First-principles data

We ran SevenNet-l3i5 (machine-learned potential) on a neutral O interstitial in CaRh2 (Fd-3m) (24-atom cell, Ca-rich) and found that its formation energy is -0.5 eV.